DFT results

Within LAK on r2SCAN geometries, an In atom (bonded to 5 O; to 6 O without the defect; 2.73 Å from the defect) at an O vacancy (charge 0; the missing O was bonded to 2 In, 1 Ga and 1 Zn; nearest metals Zn at 1.8 Å, In at 1.9 Å, In at 2.7 Å, Ga at 3.3 Å and Ga at 3.5 Å) in a-InGaZnO₄ (cooling rate 270 K/ps) (remark: such values missed their lab check, which had only other elements; a learned potential made the glass; includes a lasting rearrangement of the glass) is found to have a ¹¹⁵In C_Q of -139 MHz.